Computed values

According to DD-PBE0 on HSE06 geometries, a native gallium interstitial (Gaᵢ) in zinc blende GaP (F4̄3m) (charge +2, spin 1/2, about Td symmetry, nucleus: P with 5 Ga at 2.41 to 2.46 Å, 2.41 Å from the atom with the most spin, mean of 4 alike) (remark: the isotropic part lacks core polarization) has a ³¹P Fermi contact hyperfine constant of 79.8 MHz and a dipolar ³¹P hyperfine coupling T (A∥ = A_iso + 2T) of 7.06 MHz. According to PBEsol on HSE06 geometries, a native phosphorus interstitial (Pᵢ) in zinc blende InP (charge 0, spin 1/2, about Cs symmetry, nucleus: P with 1 P at 2.13 Å and 3 In at 2.45 to 2.94 Å, part of the defect and with the most spin) (remark: the isotropic part lacks core polarization; in a test radical the isotropic part was over 25% off the all-electron value) has a ³¹P Fermi contact hyperfine constant of 54.4 MHz and a dipolar ³¹P hyperfine coupling T (A∥ = A_iso + 2T) of 166 MHz.